Simulation summary

- monoclinic NbSn2S4Se2 (space group C2/m, monoclinic): rVV10 V/N 24.1 Å^3/atom
- tetragonal CuGa2AsTe2 (space group I-4m2, tetragonal): r²SCAN+rVV10+SOC calculated energy band gap 0.19 eV
- monoclinic Ta2NbNi3Al6 (space group Cm, monoclinic), neutral aluminum vacancy (V_Al) (site 1 of 6), 36-atom supercell, elemental reference states: PET-MAD-S 1.6 (machine-learned potential) defect formation energy 2.19 eV
- SrCaAl4O8 (space group Imm2), neutral O vacancy (site 3 of 3), 42-atom cell, from the pure elements: r²SCAN+D3(BJ) defect formation energy 6.67 eV
- monoclinic HfMoO5 (space group C2/c, monoclinic): TPSSh calculated energy band gap 3.16 eV
- HfTaC2 (space group P3m1), Zr substituting for Hf (site 1 of 3), 1 in 9: mBEEF average DOS within approximately ±0.4 eV of the Fermi level 0.238 states/eV per atom
- tetragonal In2GaAl3Sb6 (space group P-4m2, tetragonal), neutral indium vacancy (V_In), 24-atom supercell, elemental reference states: PBEsol defect formation energy 2.44 eV
- monoclinic ordered PbS0.2Te0.8 (space group C2/m, monoclinic): GAM (remark: doubtful: it includes the strain energy of another functional's geometry) formation energy per atom -0.26 eV per atom
- ordered K0.5Na0.5GeAs, (11-20)-oriented slab, about 8 Å thick, with indium in place of the outermost sodium: PBEsol ionization energy 3.37 eV
- NiSnBi, (11-20)-oriented slab, slab thickness of about 8 Å, indexed in the ordered cell, Sn atoms nearest the surface replaced with Sb: HISS (remark: doubtful) average DOS within approximately ±0.2 eV of the Fermi level 0.307 states/eV per atom
- MgYCuP2 (space group P3m1), (11-20) surface, 4.0 Å film: r²SCAN ionization energy 4.23 eV
- wurtzite-stannite Cu2ZnSiS4, zirconium-for-zinc substitution (Zr_Zn), 1-in-4 replacement: CAM-B3LYP (remark: doubtful) calculated maximum gap around the Fermi energy 3.206 eV; vs observed: undoped Cu2ZnSiS4 (wurtz-stannite, Pmn21): band gap = 2.99 eV (indirect, E perpendicular to c, extrapolated to 0 K)
- trigonal BaCu2Se2 (11-20) surface (space group P-3m1, trigonal), film thickness 10.4 Å: LDA ionization energy 3.65 eV
- monoclinic Zn3SSeTe (space group Pm, monoclinic), antimony-for-tellurium substitution (Sb_Te) (site 1 of 2), 1-in-4 replacement: r²SCAN+D3(BJ) (remark: doubtful) substitution energy 1.63 eV
- HfTiMoCu (space group P4mm), (110) surface, 4.6 Å film: MACE-MPA-0 (machine-learned potential) surface energy per unit area 1.80 J m⁻²
- thortveitite-type In2Ge2O7 (space group C2/m), Nb substituting for In, 1 in 6: PBEsol+DMFT largest paramagnetic-state d-shell local moment at long times 0.933 μB, max. instantaneous d moment 1.515 μB